Simulation summary

Q: What does r2SCAN+D3(BJ)-ATM give for InAgTi$_6$ (Pm-3)?
A: The density of states within about 0.4 eV of the Fermi level is 1.097 states/eV per atom.

Q: What does PET-OMat-S+D3(BJ) (machine-learned potential) give for ordered chalcopyrite SnZnP$_2$?
A: The volume is 22.3 Å³/atom.

Task: estimate the SevenNet-l3i5 (machine-learned potential) result for AlZnAgTi (F-43m).
Answer: bulk modulus 100 GPa

Task: estimate the LDA result for SnCs$_2$BrCl$_3$I$_2$ (Fmm2).
Answer: mean electron effective mass 0.29 m_e

Task: estimate the r²SCAN result for BaSrCa2O8 (C2/m).
Answer: volume 14.2 Å³/atom

Task: estimate the AM05 result for AuTi (P4/mmm).
Answer: resistivity times mean free path, ρλ (in the basal plane) 4.886 10⁻¹⁶ Ω m² and resistivity times mean free path, ρλ (along c) 7.691 10⁻¹⁶ Ω m²

Q: What does r²SCAN give for ordered AlP$_{0.5}$Sb$_{0.5}$ (Pmc2$_1$) (-0.5% biaxial strain in the (001) plane)?
A: The calculated smallest direct gap is 1.173 eV.

Task: estimate the CHGNet 0.3.0 (machine-learned potential) result for AlB$_3$P$_4$ (Cm) (+1.6% biaxial strain in the (010) plane).
Answer: energy relative to the unstrained cell 3.504 meV/atom and mean in-plane stress, positive in tension 2.707 GPa

Q: What does r²SCAN give for SnGe$_2$STe$_2$ (P3m1) (remark: without LO-TO splitting)?
A: The highest zone-center phonon frequency is 220 cm-1.

Q: What does r²SCAN give for W$_3$Ta$_2$Hf (P-3m1)?
A: The volume is 17.2 Å³/atom.

Task: estimate the HSE06 result for KRbSe (Pnma).
Answer: formation energy -1.18 eV/atom

Task: estimate the r²SCAN result for ZrF$_4$ (Fdd2).
Answer: static dielectric constant 9.5

Q: What does LDA give for LiNbOsGe (F-43m)?
A: The lowest optical phonon at the zone centre (negative if imaginary) is 188.4 cm⁻¹.

Task: estimate the GGA-PBEsol result for IrRu$_5$Nb$_2$ (Amm2).
Answer: elastic Debye temperature 434.1 K

Task: estimate the r²SCAN result for ordered Zn$_{0.75}$Cd$_{0.25}$Se (Amm2).
Answer: lowest optical phonon at the zone centre (negative if imaginary) 17.01 cm⁻¹

Q: What does HSE06 give for Zr2VAl3 (R-3m) (-2.4% uniaxial strain along [0001])?
A: The net magnetic moment is 0.31 μB/atom.